| compound | space group | system | theory | calculated direct gap Eg,dir [eV] |
|---|---|---|---|---|
| LiSbO3 | R-3c | (11-20) surface, 7.8 Å film | MGGAC | 2.023 |